Calculated properties

Crystal	Space group	Method	Remark	Highest optical phonon frequency at Γ [cm^-1]
InAlNSb	Cm, #8	PET-MAD-S 1.6 (machine-learned potential)	without LO-TO splitting	726